Relaxed structures from a DFT study of these cases:
- Nb in place of one Co atom in the top plane of the ferromagnetic Co(0001) surface
- Nb in place of one Co atom 1.9 Å below the ferromagnetic Co(0001) surface
- Nb in place of one Co atom 4.0 Å below the ferromagnetic Co(0001) surface

They can include metastable forms, forms that only their symmetry keeps from distorting, and reference structures, such as a clean host or a free molecule. Many lattices were held, and may come from another functional. Learned potentials proposed many of the starting structures, and made any amorphous part.

A slab (53 Co and 1 Nb atoms, net moment 80.3 μB), relaxed in rev-vdW-DF2 with the first 18 atoms held:
54
Lattice="7.4199 0 0 -3.7099 6.4258 0 0 0 23.5" pbc="T T F"
Co 0 1.428 5.5
Co 2.473 1.428 5.5
Co 4.947 1.428 5.5
Co -1.237 3.57 5.5
Co 1.237 3.57 5.5
Co 3.71 3.57 5.5
Co -2.473 5.712 5.5
Co 0 5.712 5.5
Co 2.473 5.712 5.5
Co 1.237 0.714 7.497
Co 3.71 0.714 7.497
Co 6.183 0.714 7.497
Co 0 2.856 7.497
Co 2.473 2.856 7.497
Co 4.947 2.856 7.497
Co -1.237 4.998 7.497
Co 1.237 4.998 7.497
Co 3.71 4.998 7.497
Co 0.001 1.428 9.512
Co 2.474 1.43 9.516
Co 4.946 1.428 9.512
Co -1.236 3.572 9.517
Co 1.238 3.569 9.516
Co 3.709 3.569 9.516
Co -2.471 5.71 9.517
Co -0.002 5.71 9.517
Co 2.473 5.711 9.512
Co 1.238 0.714 11.487
Co 3.709 0.714 11.487
Co 6.184 0.714 11.483
Co 0.002 2.857 11.488
Co 2.474 2.856 11.502
Co 4.946 2.857 11.487
Co -1.237 4.998 11.51
Co 1.237 4.996 11.488
Co 3.71 4.996 11.487
Co -0.004 1.425 13.493
Co 2.474 1.419 13.52
Co 4.951 1.425 13.493
Co -1.236 3.565 13.511
Co 1.229 3.574 13.521
Co 3.718 3.574 13.52
Co -2.477 5.714 13.51
Co 0.005 5.714 13.511
Co 2.474 5.717 13.493
Co 6.184 0.714 15.444
Co 1.212 0.759 15.455
Co 3.736 0.759 15.455
Co 0.027 2.811 15.455
Co 4.92 2.811 15.455
Co 2.474 2.856 15.48
Co 1.289 4.997 15.455
Co 3.659 4.997 15.455
Nb -1.236 4.997 15.667

A slab (53 Co and 1 Nb atoms, net moment 80.6 μB), relaxed in rev-vdW-DF2 with the first 18 atoms held:
54
Lattice="7.4199 0 0 -3.7099 6.4258 0 0 0 23.5" pbc="T T F"
Co 0 1.428 5.5
Co 2.473 1.428 5.5
Co 4.947 1.428 5.5
Co -1.237 3.57 5.5
Co 1.237 3.57 5.5
Co 3.71 3.57 5.5
Co -2.473 5.712 5.5
Co 0 5.712 5.5
Co 2.473 5.712 5.5
Co 1.237 0.714 7.497
Co 3.71 0.714 7.497
Co 6.183 0.714 7.497
Co 0 2.856 7.497
Co 2.473 2.856 7.497
Co 4.947 2.856 7.497
Co -1.237 4.998 7.497
Co 1.237 4.998 7.497
Co 3.71 4.998 7.497
Co 0 1.428 9.523
Co 2.479 1.433 9.508
Co 4.941 1.433 9.508
Co -1.244 3.572 9.508
Co 1.244 3.572 9.508
Co 3.71 3.57 9.539
Co -2.475 5.705 9.508
Co 0 5.712 9.516
Co 2.475 5.705 9.508
Co 1.264 0.699 11.458
Co 3.71 0.715 11.498
Co 6.156 0.699 11.458
Co 2.461 2.849 11.513
Co 4.959 2.849 11.513
Co 0 2.888 11.458
Co -1.237 4.998 11.498
Co 1.237 4.998 11.498
Co 3.71 5.013 11.513
Co 2.516 1.422 13.539
Co 4.903 1.422 13.539
Co -1.253 3.61 13.539
Co 1.253 3.61 13.539
Co 3.71 3.57 13.524
Co -2.447 5.677 13.539
Co 0 5.712 13.534
Co 2.447 5.677 13.539
Nb 0 1.428 13.573
Co 3.71 0.711 15.49
Co 2.466 2.851 15.466
Co 4.954 2.851 15.466
Co -1.234 4.999 15.49
Co 1.234 4.999 15.49
Co 3.71 5.007 15.466
Co 1.272 0.694 15.593
Co 6.148 0.694 15.593
Co 0 2.897 15.593

A slab (53 Co and 1 Nb atoms, net moment 80.6 μB), relaxed in rev-vdW-DF2 with the first 18 atoms held:
54
Lattice="7.4199 0 0 -3.7099 6.4258 0 0 0 23.5" pbc="T T F"
Co 0 1.428 5.5
Co 2.473 1.428 5.5
Co 4.947 1.428 5.5
Co -1.237 3.57 5.5
Co 1.237 3.57 5.5
Co 3.71 3.57 5.5
Co -2.473 5.712 5.5
Co 0 5.712 5.5
Co 2.473 5.712 5.5
Co 1.237 0.714 7.497
Co 3.71 0.714 7.497
Co 6.183 0.714 7.497
Co 0 2.856 7.497
Co 2.473 2.856 7.497
Co 4.947 2.856 7.497
Co -1.237 4.998 7.497
Co 1.237 4.998 7.497
Co 3.71 4.998 7.497
Co 0.001 1.428 9.524
Co 2.473 1.415 9.543
Co 4.946 1.428 9.524
Co -1.237 3.533 9.474
Co 1.226 3.576 9.543
Co 3.721 3.576 9.543
Co -2.506 5.731 9.474
Co 0.032 5.731 9.474
Co 2.473 5.711 9.524
Co 6.183 0.714 11.52
Co 1.208 0.751 11.524
Co 3.738 0.751 11.524
Co 0.018 2.813 11.524
Co 4.929 2.813 11.524
Co 2.473 2.856 11.519
Nb -1.237 4.998 11.514
Co 1.283 5.004 11.524
Co 3.664 5.004 11.524
Co 2.473 1.412 13.545
Co 1.223 3.578 13.544
Co 3.723 3.578 13.544
Co 0 1.428 13.568
Co 4.946 1.428 13.568
Co -1.237 3.535 13.619
Co -2.504 5.729 13.619
Co 0.03 5.73 13.619
Co 2.473 5.711 13.568
Co 1.238 0.723 15.526
Co 3.708 0.723 15.526
Co 6.183 0.714 15.522
Co 0.009 2.853 15.526
Co 2.473 2.856 15.479
Co 4.937 2.853 15.526
Co -1.237 4.998 15.525
Co 1.244 4.992 15.526
Co 3.703 4.992 15.526
